Simulation summary

| crystal | case | theory | remark | lower bound on log10 of the ratio of uptake rates, W(110) to Si3N4, at 550 °C | upper bound of log_10(r_W(110)/r_Si3N4), r = uptake rate, at 550 °C |
|---|---|---|---|---|---|
| bare W(110) versus amorphous Si3N4 with surface densities of 4.3 nm⁻² NH2 and 4.3 nm⁻² NH | initial uptake of MoCl5 after the inhibitor 1-hexene (100 Pa; a layer with a one-molecule gap in each cell wherever it stays), precursor at 10 Pa | transition-state theory on optB88-vdW//r2SCAN+rVV10 (no better than guessing on published processes) | r2SCAN+rVV10 missed its lab check on sticking probabilities; first steps on ideal surfaces, not a film's selectivity; one patch of a glass that a learned potential made; the limits are for a further step that takes 1 s or no time; the slab has a lower form; this approach missed its lab check on selectivity; uptake on Si3N4 may be too high; uptake on W(110) is rough | -2.5 | 0.4 |